DFT results

crystal & symmetry & functional & volume [Å³/atom] \\
\hline
In2WO3 & Cmcm & r2SCAN meta-GGA & 19.1 \\
CuF & #152 & r2SCAN meta-GGA & 13.2 \\
Cr$_8$Ru$_{16}$CuAl$_7$ & #225 & r2SCAN meta-GGA & 13.1 \\
SrReO$_3$ & #36 & r2SCAN meta-GGA & 13.1 \\